Relaxed structures from a DFT study of Al on Cd's site at the Cd core of the 30° Shockley partial in CdTe (F-43m)

They can include metastable forms and reference structures, such as a clean host or a free molecule. Learned potentials proposed many of the starting structures, and made any amorphous part.

The defect in the dipole's cell (AlCd287Te288, charge +1), relaxed in r2SCAN:
576
Lattice="24.8616 -22.7179 1.0841 23.4425 22.7179 -1.3517 0 0 18.5481" pbc="T T T"
Cd 33.194 11.853 -0.652
Te 30.525 10.892 -0.551
Cd 17.083 11.754 -0.554
Te 17.119 14.622 -0.551
Te 27.891 7.085 -0.456
Cd 22.483 7.999 -0.453
Cd 30.531 8.075 -0.548
Te 22.477 10.844 -0.491
Cd 25.151 11.803 -0.494
Te 25.173 14.64 -0.465
Cd 19.814 15.55 -0.475
Cd 27.85 15.614 -0.507
Cd 27.978 4.256 -0.35
Te 19.878 18.405 -0.394
Te 27.896 18.444 -0.421
Cd 22.577 19.369 -0.373
Te 30.876 -0.517 -0.134
Cd 17.452 0.372 -0.053
Cd 25.524 0.47 -0.137
Cd 33.481 0.494 -0.145
Te 20.362 -4.248 0.13
Cd 31.098 -3.362 0.104
Cd 23.02 -3.309 0.062
Te 36.614 -4.21 0.205
Te 17.771 -8.031 0.343
Cd 36.597 -7.106 0.324
Cd 15.046 -3.248 0.346
Cd 12.42 -7.077 0.615
Cd 39.315 -3.372 0.609
Te 9.748 -8.053 0.739
Te 12.402 -4.285 0.689
Cd 7.138 -3.285 0.848
Te 39.549 -0.466 0.908
Te 47.583 -0.503 0.856
Cd 44.943 0.466 0.916
Te 7.229 -0.454 0.963
Cd 4.596 0.498 1.088
Te 4.867 3.331 1.327
Cd 7.593 4.25 1.338
Cd 39.972 4.411 1.364
Te 7.653 7.104 1.442
Te 39.928 7.195 1.395
Te 13.12 3.177 1.616
Cd 10.372 7.974 1.554
Cd 34.528 8.103 1.604
Cd 13.069 11.78 1.641
Cd 37.218 0.781 1.663
Te 15.761 7.032 1.733
Te 34.55 10.902 1.665
Te 37.174 3.578 1.798
Cd 15.779 4.164 1.782
Cd 31.957 4.331 1.824
Te 31.891 7.135 1.784
Cd 18.438 7.973 1.818
Te 18.441 10.833 1.771
Te 26.502 10.867 1.826
Cd 21.122 11.773 1.825
Cd 29.166 11.841 1.767
Te 21.154 14.623 1.845
Te 29.182 14.665 1.805
Te 21.272 3.3 1.934
Te 23.857 7.078 1.873
Cd 26.517 8.036 1.853
Cd 23.838 15.58 1.857
Te 23.894 18.421 1.941
Cd 26.581 19.4 1.906
Cd 13.597 0.307 1.988
Te 29.356 3.299 1.981
Cd 23.933 4.239 1.966
Te 26.888 -0.486 2.193
Te 34.858 -0.506 2.205
Cd 21.513 0.472 2.173
Cd 29.53 0.468 2.168
Te 18.878 -0.488 2.26
Cd 24.405 -18.443 2.439
Te 24.389 -4.253 2.385
Te 32.493 -4.263 2.443
Cd 27.055 -3.323 2.375
Te 21.712 -19.423 2.509
Te 24.472 -15.608 2.527
Cd 27.164 -14.658 2.501
Te 27.177 -11.814 2.525
Cd 29.866 -10.888 2.541
Te 21.785 -8.026 2.544
Te 29.851 -8.034 2.496
Cd 24.458 -7.088 2.486
Cd 35.184 -3.398 2.493
Cd 19.01 -3.31 2.455
Cd 19.196 -14.605 2.619
Te 35.245 -11.871 2.622
Cd 21.827 -10.85 2.569
Cd 32.538 -7.133 2.552
Te 16.373 -4.289 2.631
Te 19.144 -11.796 2.667
Te 37.945 -8.055 2.656
Cd 16.425 -7.094 2.67
Cd 13.779 -10.849 2.842
Cd 40.64 -7.152 2.846
Te 13.757 -8.048 2.916
Te 40.692 -4.274 2.918
Cd 43.418 -3.378 3.012
Cd 11.124 -3.28 3.033
Cd 8.415 -7.08 3.058
Te 8.442 -4.265 3.148
Te 43.593 -0.524 3.225
Cd 40.989 0.493 3.219
Te 11.188 -0.478 3.325
Cd 8.577 0.53 3.263
Te 3.261 -0.476 3.399
Cd 0.616 0.48 3.452
Te 41.199 3.302 3.622
Te 8.946 3.34 3.664
Cd 38.607 8.085 3.738
Cd 11.717 4.173 3.863
Te 11.701 7.042 3.896
Te 35.892 7.039 3.943
Al 35.869 4.41 3.986
Cd 14.397 7.947 4.048
Te 14.406 10.826 3.973
Cd 33.176 11.872 3.972
Te 17.216 3.278 4.145
Cd 30.515 8.083 4.103
Te 22.478 10.85 4.148
Te 30.516 10.897 4.085
Cd 17.088 11.762 4.085
Cd 25.151 11.806 4.147
Te 17.121 14.629 4.082
Cd 27.85 15.616 4.131
Te 33.441 3.398 4.166
Cd 19.882 4.22 4.242
Te 19.815 7.068 4.151
Te 27.878 7.091 4.177
Cd 22.488 8.006 4.188
Te 25.173 14.643 4.173
Cd 19.816 15.552 4.165
Te 19.877 18.406 4.248
Te 27.896 18.446 4.214
Te 25.314 3.297 4.296
Cd 27.955 4.264 4.271
Cd 22.576 19.369 4.266
Te 14.906 -0.505 4.499
Te 22.878 -0.484 4.501
Te 30.912 -0.461 4.509
Cd 25.523 0.468 4.497
Cd 33.528 0.525 4.518
Cd 17.527 0.468 4.582
Cd 28.406 -18.446 4.735
Te 28.442 -4.243 4.704
Cd 23.023 -3.315 4.698
Cd 31.116 -3.318 4.745
Te 25.702 -19.404 4.757
Cd 20.454 -18.427 4.837
Te 28.489 -15.601 4.817
Cd 31.192 -14.677 4.849
Cd 25.84 -10.865 4.842
Te 25.817 -8.024 4.807
Cd 28.495 -7.093 4.807
Te 20.369 -4.268 4.771
Te 36.619 -4.213 4.844
Te 20.474 -15.603 4.931
Cd 23.163 -14.641 4.85
Te 23.157 -11.809 4.883
Te 31.213 -11.821 4.862
Cd 33.914 -10.925 4.942
Te 33.914 -8.049 4.878
Cd 20.427 -7.092 4.866
Cd 15.029 -3.281 4.948
Cd 17.786 -10.876 4.993
Te 17.763 -8.061 4.984
Cd 36.598 -7.111 4.961
Te 15.098 -11.831 5.153
Cd 39.325 -3.388 5.242
Cd 12.422 -7.084 5.25
Te 12.397 -4.283 5.347
Te 9.743 -8.039 5.37
Cd 7.14 -3.29 5.477
Te 39.583 -0.487 5.538
Te 47.577 -0.502 5.495
Te 7.245 -0.457 5.588
Cd 44.938 0.468 5.557
Cd 4.609 0.499 5.724
Cd 12.492 0.3 5.825
Cd 39.975 4.406 5.919
Te 4.877 3.331 5.964
Cd 7.608 4.243 5.996
Cd 37.213 0.777 6.103
Te 37.185 3.586 6.135
Te 7.658 7.099 6.087
Te 39.934 7.192 6.053
Te 13.033 3.165 6.183
Cd 10.381 7.953 6.236
Cd 34.52 8.101 6.295
Te 34.547 10.901 6.26
Cd 13.064 11.782 6.28
Cd 15.744 4.069 6.439
Te 15.738 6.968 6.374
Te 31.884 7.125 6.416
Te 18.432 10.814 6.408
Cd 29.165 11.839 6.414
Te 29.179 14.662 6.443
Cd 31.955 4.323 6.519
Te 23.861 7.078 6.511
Cd 18.405 7.948 6.459
Cd 26.521 8.036 6.499
Te 26.502 10.866 6.465
Cd 21.112 11.762 6.466
Te 21.15 14.615 6.483
Cd 23.834 15.577 6.496
Cd 26.583 19.398 6.544
Te 21.28 3.299 6.576
Te 29.347 3.295 6.579
Cd 23.939 4.241 6.606
Te 23.894 18.42 6.579
Te 26.884 -0.486 6.827
Cd 21.522 0.47 6.806
Cd 29.524 0.467 6.819
Te 18.889 -0.482 6.891
Te 34.89 -0.48 6.851
Te 24.389 -4.253 7.023
Cd 27.055 -3.324 7.013
Cd 24.396 -18.443 7.081
Cd 27.161 -14.656 7.136
Te 29.855 -8.03 7.129
Cd 24.458 -7.087 7.122
Te 32.502 -4.252 7.076
Cd 35.193 -3.379 7.129
Cd 18.995 -3.308 7.073
Te 21.702 -19.421 7.157
Te 24.469 -15.608 7.163
Te 27.177 -11.812 7.159
Cd 29.865 -10.884 7.174
Cd 21.828 -10.849 7.205
Te 21.785 -8.025 7.184
Cd 32.541 -7.124 7.181
Cd 19.197 -14.603 7.259
Te 35.246 -11.885 7.27
Te 19.146 -11.795 7.304
Te 37.944 -8.056 7.294
Cd 16.424 -7.081 7.298
Te 16.361 -4.279 7.259
Cd 13.778 -10.849 7.488
Cd 40.641 -7.16 7.483
Te 13.759 -8.047 7.55
Te 40.693 -4.285 7.556
Cd 8.41 -7.081 7.7
Cd 43.412 -3.371 7.651
Cd 11.085 -3.221 7.664
Te 8.427 -4.268 7.787
Te 43.58 -0.517 7.862
Cd 8.642 0.422 7.903
Cd 40.975 0.51 7.88
Te 3.264 -0.478 8.03
Cd 0.618 0.479 8.086
Te 11.232 -0.491 8.155
Te 41.125 3.322 8.241
Te 8.927 3.276 8.313
Cd 38.611 8.141 8.394
Cd 11.701 4.027 8.524
Te 11.708 6.946 8.549
Cd 35.824 4.444 8.61
Te 35.921 7.222 8.582
Te 14.4 10.813 8.606
Cd 33.192 11.852 8.596
Cd 14.378 7.934 8.671
Te 30.525 10.887 8.72
Cd 17.083 11.753 8.719
Te 17.119 14.62 8.72
Te 17.204 3.227 8.789
Te 33.284 3.309 8.825
Te 19.811 7.056 8.782
Te 27.887 7.084 8.814
Cd 22.483 7.999 8.824
Cd 30.529 8.071 8.758
Te 22.476 10.844 8.785
Cd 25.15 11.803 8.787
Te 25.172 14.64 8.811
Cd 19.812 15.551 8.801
Cd 27.849 15.614 8.77
Te 25.325 3.299 8.93
Cd 19.854 4.204 8.871
Cd 27.976 4.255 8.899
Te 19.875 18.406 8.883
Te 27.895 18.445 8.854
Cd 22.573 19.371 8.903
Te 14.867 -0.558 8.963
Te 22.876 -0.478 9.142
Te 30.879 -0.515 9.146
Cd 25.522 0.47 9.136
Cd 17.451 0.372 9.22
Cd 33.482 0.502 9.169
Te 28.425 -4.267 9.34
Cd 23.019 -3.309 9.334
Te 25.702 -19.405 9.393
Cd 28.405 -18.447 9.367
Te 25.809 -8.036 9.442
Cd 28.488 -7.114 9.444
Te 20.362 -4.248 9.402
Cd 31.101 -3.361 9.386
Cd 20.394 -18.438 9.471
Te 28.483 -15.602 9.451
Cd 23.156 -14.651 9.488
Cd 31.183 -14.672 9.481
Te 23.152 -11.818 9.518
Te 31.209 -11.817 9.496
Cd 25.835 -10.875 9.479
Te 33.911 -8.039 9.511
Cd 20.434 -7.07 9.503
Te 36.621 -4.214 9.481
Te 20.467 -15.612 9.569
Cd 33.907 -10.91 9.57
Cd 17.814 -10.841 9.633
Te 17.77 -8.03 9.618
Cd 36.597 -7.107 9.597
Cd 15.046 -3.248 9.618
Te 15.13 -11.777 9.795
Cd 12.42 -7.078 9.886
Cd 39.332 -3.399 9.883
Te 9.747 -8.054 9.998
Te 12.402 -4.286 9.96
Cd 7.136 -3.285 10.123
Te 47.577 -0.5 10.13
Te 7.228 -0.454 10.238
Te 39.595 -0.515 10.188
Cd 44.935 0.466 10.194
Cd 4.594 0.498 10.363
Te 4.864 3.331 10.602
Cd 7.591 4.249 10.613
Cd 39.946 4.384 10.606
Te 7.651 7.103 10.715
Te 39.938 7.181 10.688
Cd 37.234 0.741 10.831
Cd 10.37 7.972 10.827
Te 13.122 3.177 10.89
Te 37.244 3.502 10.882
Cd 34.538 8.136 10.92
Te 34.54 10.938 10.918
Cd 13.066 11.776 10.914
Te 15.762 7.032 11.008
Te 18.441 10.834 11.046
Cd 29.175 11.836 11.046
Cd 15.781 4.164 11.057
Cd 31.93 4.299 11.146
Te 23.861 7.077 11.147
Te 31.906 7.115 11.058
Cd 18.439 7.973 11.094
Cd 26.524 8.029 11.135
Te 26.509 10.863 11.1
Cd 21.122 11.773 11.102
Te 21.152 14.624 11.12
Te 29.186 14.661 11.078
Cd 23.837 15.58 11.134
Te 21.276 3.302 11.206
Te 29.316 3.289 11.235
Cd 23.939 4.238 11.236
Te 23.892 18.423 11.216
Cd 26.579 19.401 11.181
Cd 13.599 0.307 11.261
Cd 21.514 0.474 11.446
Cd 29.518 0.463 11.449
Te 18.879 -0.484 11.533
Te 26.877 -0.494 11.464
Te 34.874 -0.512 11.482
Cd 27.05 -3.329 11.648
Cd 24.382 -18.447 11.712
Te 24.384 -4.257 11.657
Te 32.494 -4.275 11.717
Cd 19.011 -3.305 11.727
Te 21.685 -19.421 11.779
Te 24.467 -15.612 11.8
Cd 27.159 -14.662 11.774
Te 27.174 -11.818 11.797
Cd 21.831 -10.851 11.842
Cd 29.863 -10.893 11.814
Te 21.786 -8.026 11.816
Te 29.85 -8.041 11.769
Cd 24.458 -7.091 11.759
Cd 32.537 -7.142 11.825
Cd 35.182 -3.391 11.764
Cd 19.188 -14.608 11.898
Te 35.242 -11.874 11.894
Te 19.151 -11.796 11.941
Te 37.943 -8.061 11.929
Cd 16.427 -7.087 11.945
Te 16.374 -4.281 11.903
Cd 13.777 -10.839 12.128
Cd 40.641 -7.168 12.124
Te 13.759 -8.036 12.188
Te 40.696 -4.296 12.2
Cd 8.419 -7.085 12.327
Cd 43.412 -3.375 12.289
Cd 11.125 -3.28 12.305
Te 8.444 -4.268 12.419
Te 43.588 -0.522 12.503
Cd 8.578 0.529 12.537
Cd 40.984 0.509 12.512
Te 11.189 -0.477 12.596
Te 3.257 -0.475 12.674
Cd 0.611 0.48 12.727
Te 8.946 3.34 12.937
Te 41.17 3.315 12.904
Cd 38.596 8.132 13.013
Cd 11.717 4.172 13.137
Cd 35.867 4.405 13.249
Te 11.7 7.042 13.17
Te 35.917 7.199 13.213
Te 14.405 10.825 13.248
Cd 33.183 11.876 13.247
Cd 14.396 7.947 13.322
Te 17.22 3.281 13.42
Te 19.818 7.069 13.425
Cd 30.54 8.066 13.38
Te 22.482 10.849 13.422
Te 30.526 10.887 13.358
Cd 17.087 11.76 13.362
Cd 25.157 11.803 13.421
Te 17.12 14.625 13.365
Te 25.177 14.641 13.446
Cd 19.814 15.553 13.44
Cd 27.854 15.614 13.404
Te 33.296 3.312 13.459
Cd 19.888 4.221 13.517
Cd 27.956 4.256 13.548
Te 27.892 7.086 13.452
Cd 22.492 8.005 13.463
Te 19.875 18.407 13.524
Te 27.899 18.445 13.487
Cd 22.573 19.37 13.542
Te 25.31 3.296 13.571
Te 14.907 -0.501 13.773
Te 22.876 -0.481 13.775
Te 30.874 -0.516 13.779
Cd 25.521 0.468 13.771
Cd 33.478 0.507 13.783
Cd 17.529 0.471 13.856
Te 25.691 -19.404 14.028
Cd 28.397 -18.448 14.008
Te 20.372 -4.259 14.045
Te 28.42 -4.268 13.977
Cd 31.095 -3.359 14.018
Cd 23.026 -3.311 13.972
Cd 20.422 -18.435 14.116
Te 28.485 -15.604 14.091
Cd 31.189 -14.681 14.123
Cd 23.159 -14.647 14.125
Te 31.21 -11.825 14.136
Cd 25.837 -10.875 14.116
Te 25.807 -8.036 14.08
Cd 20.439 -7.081 14.139
Cd 28.485 -7.114 14.081
Te 36.619 -4.22 14.116
Te 20.474 -15.609 14.205
Te 23.155 -11.815 14.157
Cd 33.912 -10.931 14.215
Te 33.913 -8.057 14.151
Cd 36.596 -7.112 14.232
Cd 15.031 -3.276 14.223
Cd 17.812 -10.849 14.267
Te 17.775 -8.039 14.257
Te 15.129 -11.783 14.429
Cd 12.423 -7.078 14.524
Cd 39.328 -3.397 14.519
Te 9.744 -8.033 14.644
Te 12.398 -4.277 14.621
Cd 7.144 -3.295 14.751
Te 39.587 -0.51 14.82
Te 47.574 -0.501 14.772
Cd 44.933 0.466 14.835
Te 7.246 -0.46 14.861
Cd 4.61 0.497 14.997
Cd 12.491 0.3 15.098
Te 4.876 3.33 15.234
Cd 39.948 4.381 15.239
Cd 7.607 4.243 15.269
Te 39.939 7.179 15.311
Te 7.657 7.099 15.361
Cd 37.232 0.747 15.488
Te 13.033 3.166 15.457
Cd 10.38 7.953 15.51
Cd 34.538 8.134 15.528
Te 37.247 3.506 15.587
Te 15.738 6.968 15.648
Te 34.542 10.936 15.556
Cd 13.062 11.783 15.554
Cd 15.745 4.069 15.713
Te 31.907 7.115 15.694
Cd 18.406 7.946 15.733
Te 18.433 10.812 15.684
Te 26.51 10.863 15.739
Cd 21.113 11.761 15.737
Cd 29.175 11.836 15.681
Te 29.182 14.66 15.717
Cd 31.932 4.299 15.757
Te 23.866 7.078 15.786
Cd 26.529 8.03 15.769
Te 21.152 14.614 15.756
Cd 23.835 15.576 15.768
Cd 26.585 19.397 15.816
Te 21.285 3.301 15.853
Te 29.317 3.29 15.876
Cd 23.947 4.24 15.886
Te 23.896 18.419 15.851
Te 26.875 -0.493 16.102
Te 34.868 -0.516 16.106
Cd 21.525 0.471 16.082
Cd 29.517 0.463 16.08
Te 18.89 -0.478 16.166
Te 24.384 -4.256 16.298
Te 32.491 -4.274 16.349
Cd 18.998 -3.304 16.348
Cd 27.05 -3.328 16.286
Te 21.69 -19.422 16.434
Cd 24.385 -18.447 16.356
Te 24.467 -15.611 16.438
Cd 27.159 -14.66 16.411
Te 27.173 -11.817 16.435
Cd 29.862 -10.892 16.449
Te 29.849 -8.041 16.405
Cd 24.457 -7.09 16.397
Cd 35.179 -3.392 16.394
Cd 19.189 -14.609 16.53
Te 35.245 -11.885 16.546
Cd 21.831 -10.851 16.48
Te 21.786 -8.026 16.459
Cd 32.536 -7.141 16.455
Te 16.363 -4.272 16.535
Te 19.152 -11.797 16.577
Te 37.942 -8.056 16.569
Cd 16.427 -7.074 16.573
Cd 13.777 -10.836 16.753
Te 13.762 -8.034 16.826
Cd 40.638 -7.157 16.764
Te 40.688 -4.282 16.844
Cd 43.407 -3.371 16.926
Cd 11.086 -3.22 16.939
Cd 8.415 -7.086 16.979
Te 8.43 -4.272 17.063
Te 43.576 -0.517 17.144
Cd 40.974 0.52 17.136
Cd 8.643 0.422 17.176
Te 3.266 -0.479 17.304
Te 11.233 -0.49 17.429
Cd 0.621 0.478 17.359
Te 8.927 3.277 17.585
Te 41.144 3.324 17.564
Cd 38.608 8.142 17.625
Cd 11.701 4.028 17.797
Te 11.708 6.947 17.823
Te 35.922 7.218 17.844
Cd 35.831 4.438 17.896
Cd 14.378 7.935 17.945
Te 14.4 10.814 17.88
Te 17.204 3.226 18.063
Te 33.29 3.304 18.089
Cd 19.854 4.204 18.145
Te 19.812 7.056 18.056
Te 14.867 -0.559 18.239
Te 25.328 3.3 18.217
Te 22.878 -0.478 18.419
Cd 28.409 -18.447 18.638
Te 28.422 -4.268 18.615
Te 25.706 -19.405 18.662
Te 28.485 -15.602 18.726
Te 25.808 -8.036 18.719
Cd 28.486 -7.114 18.718
Cd 20.407 -18.435 18.762
Te 20.47 -15.609 18.842
Cd 31.184 -14.671 18.756
Cd 23.159 -14.649 18.763
Te 23.153 -11.817 18.796
Te 31.21 -11.816 18.773
Cd 25.836 -10.875 18.754
Cd 33.908 -10.909 18.847
Te 33.911 -8.039 18.789
Cd 20.435 -7.07 18.777
Cd 17.815 -10.842 18.899
Te 15.13 -11.777 19.06
